DFT results

At the HSE06 level, AlRu4Ta2Ti (space group P4/mmm, #123) (remark: doubtful: it includes the strain energy of another functional's geometry) shows a formation enthalpy of -0.83 eV/atom.

As measured, NaO2Cl (C2/c) has a formation enthalpy of -307 kJ/mol (298.15 K). At the PBEsol level, NaO2Cl (space group C2/c) shows a formation enthalpy of -0.71 eV/atom.

At the r2SCAN level, SrIn2I4 (space group C2/m) shows a formation enthalpy of -1.26 eV/atom.

According to PET-MAD-S 1.6 (machine-learned potential), Cu3Mg5Au6 (space group Amm2, #38) has a formation enthalpy of -0.31 eV/atom.

At the MS-B86bl level, TiLiCsF6 (space group P312, #149) (remark: doubtful: it includes the strain energy of another functional's geometry) shows a formation enthalpy of -3.15 eV/atom.

According to rev-vdW-DF2, Sn3GeS4Se2Te2 (space group Cm, #8) has a formation enthalpy of -0.27 eV/atom.

According to r2SCAN+D3(BJ), V3NbS12 (space group P1, #1) (remark: doubtful: it includes the strain energy of another functional's geometry) has a formation enthalpy of -0.86 eV/atom.

Experimentally, Al8Mn5 (R3m) has a formation enthalpy of -40.8 kcal/mol, or -0.136 eV/atom (298 K). According to r2SCAN+rVV10, gamma2-Al8Mn5 (space group R3m, #160) has a formation enthalpy of -0.18 eV/atom.

At the MACE-MPA-0 (machine-learned potential) level, Pd2Pt2La4AsP3 (space group Imm2, #44) shows a formation enthalpy of -1.35 eV/atom.

According to rMS-RPBEl, HgSb2 (space group I41/amd) (remark: doubtful: it includes the strain energy of another functional's geometry) has a formation enthalpy of 0.08 eV/atom.

According to PET-MAD-S 1.6 (machine-learned potential), AlTaZrC (space group P6_3mc, #186) has a formation enthalpy of -0.69 eV/atom.

According to HSE06, Au3Pd3V2 (space group Fmmm, #69) (remark: doubtful: it includes the strain energy of another functional's geometry) has a formation enthalpy of -0.40 eV/atom.